Calculated properties

Within r2SCAN+rVV10, polar orthorhombic (Pca21) ZrO2 with Ca on 3.12% of the cation sites and compensating vacancies on 1.56% of the O sites ((001) film at +3% biaxial strain, one quasi-random Zr31CaO63 cell, uniform polarization reversal with the polar and spacer layers swapping roles) (remark: not checked against measurements) is found to have a ΔE(reversed − initial), same dopant site occupancy of 7.2 meV per formula unit and a spontaneous polarization P_s (half the switched charge along c) of 36.4 μC/cm².

Within r²SCAN, Te-doped polar orthorhombic Hf0.5Zr0.5O2 (Pca2₁) with Te on 3.12% of cation sites (zero stress, single Zr16Hf15TeO64 SQS cell, homogeneous polarization switching with polar and spacer layers interchanged) (remark: not checked against measurements) is found to have a ΔE(reversed − initial), same dopant site occupancy of 0.3 meV per formula unit and a spontaneous polarization P_s (half the switched charge along c) of 49.9 μC/cm².

Hf0.5Zr0.5O2 in the polar orthorhombic Pca2_1 structure doped with Ge at 3.12% of cation sites and containing uncompensated O vacancies at 1.56% of O sites (zero stress, single Zr16Hf15GeO63 SQS cell, homogeneous polarization switching with polar and spacer layers interchanged) was studied in r²SCAN (remark: not checked against measurements), where its ΔE(reversed − initial), same dopant site occupancy equals 15.8 meV per formula unit and its spontaneous polarization P_s (half the switched charge along c) equals 46.8 μC/cm².

Within LDA, Y/F co-substituted polar orthorhombic HfO2, Y at 6.25% of the cation sublattice and F at 3.12% of the anion sublattice (zero stress, single Hf30Y2O62F2 SQS cell, homogeneous polarization switching with polar and spacer layers interchanged) (remark: not checked against measurements) is found to have a ΔE(reversed − initial), same dopant site occupancy of 37.6 meV per formula unit and a spontaneous polarization P_s (half the switched charge along c) of 53.8 μC/cm².

Ce-doped polar orthorhombic Hf0.5Zr0.5O2 (Pca2₁) with Ce on 6.25% of cation sites ((111)-oriented film at +1% epitaxial strain, biaxial, one Hf15Zr15Ce2O64 special quasirandom structure, uniform switching in which polar layers become spacers and vice versa) was studied in r2SCAN+rVV10 (remark: not checked against measurements), where its ΔE(reversed − initial), same dopant site occupancy equals 0.0 meV per formula unit, its spontaneous polarization P_s (half the switched charge along c) equals 49.2 μC/cm² and its spontaneous polarization along the film normal equals 28.3 μC/cm².

Al,Ta-codoped polar orthorhombic Hf0.5Zr0.5O2 (Pca2₁) with 3.12% Al and 3.12% Ta on the cation sites (zero stress, single Hf15Zr15AlTaO64 SQS cell, homogeneous polarization switching with polar and spacer layers interchanged) was studied in r2SCAN+rVV10 (remark: not checked against measurements), where its ΔE(reversed − initial), same dopant site occupancy equals -1.6 meV per formula unit and its spontaneous polarization P_s (half the switched charge along c) equals 51.2 μC/cm².

ZrO2:Sr (Pca2₁, 3.12% cation-site substitution, 1.56% of O sites vacant for charge balance) ((001)-oriented film at +1% epitaxial strain, biaxial, one Zr31SrO63 special quasirandom structure, uniform switching in which polar layers become spacers and vice versa) was studied in r2SCAN+rVV10 (remark: not checked against measurements), where its ΔE(reversed − initial), same dopant site occupancy equals 17.7 meV per formula unit and its spontaneous polarization P_s (half the switched charge along c) equals 45.4 μC/cm².

wurtzite AlN with La on 25% of the cation sites, with the dopants filling adjacent basal planes in turn (stress-free, Al36La12N48 cell, uniform polarization reversal through the layered hexagonal structure) was studied in r²SCAN (remark: not checked against measurements), where its ΔE(reversed − initial), same dopant site occupancy equals 0.7 meV per formula unit and its spontaneous polarization P_s (half the switched charge along c) equals 112.8 μC/cm².

Al/F co-substituted polar orthorhombic Hf0.5Zr0.5O2, Al at 3.12% of the cation sublattice and F at 1.56% of the anion sublattice (zero stress, single Zr16Hf15AlO63F SQS cell, homogeneous polarization switching with polar and spacer layers interchanged) was studied in r²SCAN (remark: not checked against measurements), where its ΔE(reversed − initial), same dopant site occupancy equals 14.5 meV per formula unit and its spontaneous polarization P_s (half the switched charge along c) equals 47.4 μC/cm².

Within PBEsol, polar orthorhombic (Pca21) HfO2 with uncompensated vacancies on 3.12% of the O sites ((001) film at 0% biaxial strain, Hf32O62 cell, uniform polarization reversal with the polar and spacer layers swapping roles) (remark: not checked against measurements) is found to have a ΔE(reversed − initial), same dopant site occupancy of 13.1 meV per formula unit and a spontaneous polarization P_s (half the switched charge along c) of 55.2 μC/cm².

polar orthorhombic (Pca21) Hf0.5Zr0.5O2 with La on 6.25% of the cation sites and compensating vacancies on 1.56% of the O sites ((111) film at -2% biaxial strain, one quasi-random Hf15Zr15La2O63 cell, uniform polarization reversal with the polar and spacer layers swapping roles) was studied in r2SCAN+rVV10 (remark: not checked against measurements), where its ΔE(reversed − initial), same dopant site occupancy equals 33.5 meV per formula unit, its spontaneous polarization P_s (half the switched charge along c) equals 51.6 μC/cm² and its spontaneous polarization along the film normal equals 30.7 μC/cm².

polar orthorhombic (Pca21) Hf0.5Zr0.5O2 with Ga on 3.12% of the cation sites, Sc on 3.12% of the cation sites and compensating vacancies on 1.56% of the O sites (stress-free, one quasi-random Hf15Zr15GaScO63 cell, uniform polarization reversal with the polar and spacer layers swapping roles) was studied in r²SCAN (remark: not checked against measurements), where its ΔE(reversed − initial), same dopant site occupancy equals 19.1 meV per formula unit and its spontaneous polarization P_s (half the switched charge along c) equals 46.5 μC/cm².